Simulation summary

orthorhombic NbRuO$_{4}$ (No. 65) (biaxially strained by +1.2% in the (001) plane) was studied in PBE, where its d$_{max}$ from Ru to its first coordination shell equals 2.065 angstrom and its relative change in the (001) interplanar spacing equals -1.046 %.
RuNiSnSi (Pmn21) (+2.4% biaxial strain in the (100) plane) was studied in PBE, where its d$_{max}$ from Ru to its first coordination shell equals 2.419 angstrom and its relative change in the (100) interplanar spacing equals -3.031 %.
Within PBE, monoclinic ZnRu$_{2}$Sr$_{6}$O$_{12}$ (No. 12) (at a pressure of 6 GPa) is found to have a d$_{max}$ from Ru to its first coordination shell of 2.046 angstrom and a volumetric strain of -4.543 %.
SrRuO3 (Imma) (+0.75% biaxial strain in the (001) plane) was studied in PBE, where its d$_{max}$ from Ru to its first coordination shell equals 2.018 angstrom and its relative change in the (001) interplanar spacing equals -0.637 %.
Within PBEsol, marcasite-type RuAs$_{2}$ (at a pressure of 8 GPa) is found to have a d$_{max}$ from Ru to its first coordination shell of 2.440 angstrom and a volumetric strain of -4.222 %.
Within PBEsol, RuCo4Ni2 (Cm) (+1.6% biaxial strain in the (010) plane) is found to have a d$_{max}$ from Ru to its first coordination shell of 2.586 angstrom and a relative change in the (010) interplanar spacing of -0.998 %.
orthorhombic Al$_{3}$NiRu$_{2}$ (No. 47) (+0.75% axial strain in the [100] direction) was studied in PBE, where its d$_{max}$ from Ru to its first coordination shell equals 3.056 angstrom and its ⟨ε$_{⊥}$⟩ equals -0.209 %.
Within PBEsol, orthorhombic Al$_{2}$CuRu (No. 65) (biaxially strained by -1% in the (100) plane) is found to have a d$_{max}$ from Ru to its first coordination shell of 3.022 angstrom and a relative change in the (100) interplanar spacing of 1.326 %.
Within PBE, WRuO4 (Cmmm) (+2.4% biaxial strain in the (001) plane) is found to have a d$_{max}$ from Ru to its first coordination shell of 2.068 angstrom and a relative change in the (001) interplanar spacing of -2.023 %.
Within PBE, monoclinic NiRuGe$_{2}$ (No. 4) (biaxially strained by -3% in the (010) plane) is found to have a d$_{max}$ from Ru to its first coordination shell of 3.058 angstrom and a relative change in the (010) interplanar spacing of 4.383 %.
orthorhombic Co$_{2}$RuV$_{3}$Si$_{3}$ (No. 44) was studied in PBEsol, where its d$_{max}$ from Ru to its first coordination shell equals 2.501 angstrom.
orthorhombic Ru$_{3}$WO$_{8}$ (No. 47) (biaxially strained by +0.5% in the (001) plane) was studied in r2SCAN, where its d$_{max}$ from Ru to its first coordination shell equals 2.032 angstrom and its relative change in the (001) interplanar spacing equals -0.256 %.
Within r2SCAN, orthorhombic Ru$_{2}$Si (No. 62) (biaxially strained by -1% in the (100) plane) is found to have a d$_{max}$ from Ru to its first coordination shell of 2.880 angstrom and a relative change in the (100) interplanar spacing of 1.097 %.
Within PBE, marcasite-type RuSb$_{2}$ (No. 58) (biaxially strained by -2.4% in the (001) plane) is found to have a d$_{max}$ from Ru to its first coordination shell of 2.647 angstrom and a relative change in the (001) interplanar spacing of 1.509 %.
orthorhombic ordered RuCl1.5Br1.5 (Amm2, #38) (+1.6% biaxial strain in the (001) plane) was studied in rVV10, where its d$_{max}$ from Ru to its first coordination shell equals 2.526 angstrom and its relative change in the (001) interplanar spacing equals -1.075 %.
RuCo7 (Amm2) (+1% uniaxial strain along [010]) was studied in PBE, where its d$_{max}$ from Ru to its first coordination shell equals 2.566 angstrom and its ⟨ε$_{⊥}$⟩ equals -0.212 %.